According to LAK on r2SCAN geometries, a Zn atom (bonded to 4 O; 3.61 Å from the defect) at interstitial H (charge -1; as H on metal; nearest metals Zn at 1.7 Å, Zn at 1.9 Å, Zn at 2.1 Å, Ga at 2.7 Å and Zn at 2.7 Å) in low-density a-InGaZnO₄ model with ρ = 5.53 g·cm⁻³ (remark: such values missed their lab check; a learned potential made the glass; usually not the lowest form at this charge) has a ⁶⁷Zn quadrupole coupling C_Q (eQV_zz/h) of 30.8 MHz.

At the DFT (r2SCAN) level, a Zn atom (bonded to 4 O; 3.63 Å from the defect) at an O vacancy holding one H (charge -1; as H on metal; the missing O was bonded to 4 Zn; nearest metals Zn at 1.9 Å, Zn at 2.1 Å, Zn at 2.1 Å, Zn at 2.8 Å and Zn at 3.0 Å) in a-InGaZnO (In:Ga:Zn = 1:1:4) (remark: such values missed their lab check; a learned potential made the glass; it may ionize in a larger cell; metals trap two of the electrons, and in HSE06 such forms are almost never as stable as charge +1) shows a ⁶⁷Zn quadrupole coupling C_Q (eQV_zz/h) of 9.8 MHz and an EFG asymmetry parameter η of 0.78.

At the HSE06 on r2SCAN geometries level, a Zn atom (bonded to 4 O; 3.60 Å from the defect) at an O vacancy holding two H (charge 0; as two H on metals; the missing O was bonded to 4 In; nearest metals In at 2.3 Å, In at 2.6 Å, In at 2.6 Å, In at 2.8 Å and Zn at 3.0 Å) in amorphous In-Zn oxide (In:Zn = 1:2) (remark: such values missed their lab check; a learned potential made the glass) shows a ⁶⁷Zn quadrupole coupling C_Q (eQV_zz/h) of 33.8 MHz.

At the r2SCAN with semicore states level, a Zn atom (bonded to 4 O at 1.94 to 2.01 Å) in a-InGaZnO (In:Ga:Zn = 1:3:2) (defect-free, quenched sample 4) (remark: such values missed their lab check; a learned potential made the glass) shows a ⁶⁷Zn quadrupole coupling C_Q (eQV_zz/h) of -13.1 MHz.

At the DFT (r2SCAN) level, a Zn atom (bonded to 4 O; 3.98 Å from the defect) at interstitial H (charge +1; as a hydroxyl; nearest metals Ga at 2.5 Å, In at 2.7 Å, Ga at 2.8 Å, Zn at 2.8 Å and In at 2.9 Å) in amorphous In-Ga-Zn oxide (In:Ga:Zn = 2:2:1) (remark: such values missed their lab check; a learned potential made the glass) shows a ⁶⁷Zn quadrupole coupling C_Q (eQV_zz/h) of -14.6 MHz and an EFG asymmetry parameter η of 0.69.

At the LAK on r2SCAN geometries level, a Zn atom (bonded to 4 O; 3.70 Å from the defect) at interstitial H (charge -1; as a hydroxyl; nearest metals Zn at 2.4 Å, Zn at 2.5 Å, Zn at 2.6 Å, Ga at 2.6 Å and Zn at 3.0 Å) in amorphous In-Ga-Zn oxide (In:Ga:Zn = 1:3:6) (remark: such values missed their lab check; a learned potential made the glass; metals trap two of the electrons, and in HSE06 such forms are almost never as stable as charge +1; includes a lasting rearrangement of the glass) shows a ⁶⁷Zn quadrupole coupling C_Q (eQV_zz/h) of -14.2 MHz.

According to HSE06 on r2SCAN geometries, a Zn atom (bonded to 4 O; 3.79 Å from the defect) at an O vacancy holding two H (charge +2; as one H on metal and a hydroxyl; the missing O was bonded to 3 In and 1 Ga; nearest metals Ga at 1.8 Å, In at 2.3 Å, In at 2.5 Å, In at 2.5 Å and Ga at 3.6 Å) in a-InGaZnO (In:Ga:Zn = 2:1:2) (remark: such values missed their lab check; a learned potential made the glass) has a ⁶⁷Zn quadrupole coupling C_Q (eQV_zz/h) of 9.0 MHz.

At the HSE06 on r2SCAN geometries level, a Zn atom (bonded to 3 O and 1 H; to 4 O without the defect; 1.68 Å from the defect) at an O vacancy holding one H (charge -1; as H on metal; the missing O was bonded to 4 Zn; nearest metals Zn at 1.3 Å, Zn at 1.7 Å, Zn at 1.7 Å, Zn at 2.8 Å and In at 3.3 Å) in amorphous In-Zn oxide (In:Zn = 1:3) (remark: such values missed their lab check; a learned potential made the glass; it may ionize in a larger cell; metals trap two of the electrons, and in HSE06 such forms are almost never as stable as charge +1; includes a lasting rearrangement of the glass) shows a ⁶⁷Zn quadrupole coupling C_Q (eQV_zz/h) of 10.1 MHz.